Calculated properties

1. rhombohedral Sc2Pd3Sn2 (R3m), (11-20) facet, 4.5 Å film: r²SCAN+SOC calculated E_gap 0.00 eV
2. rhombohedral Al5PSb4 (R3m), (11-20) facet, 8.5 Å film: HSE calculated E_gap 1.40 eV
3. rhombohedral Sc8Bi3AsTe4 (R-3m), neutral Va_Bi defect, 32-atom cell, from the pure elements: r²SCAN defect formation energy 2.94 eV
4. Cu2Al3 (P-3m1), Ni substituting for Cu, 1 in 12: HSE electronic DOS in a window of about ±0.4 eV centered on the Fermi energy 0.215 states/eV per atom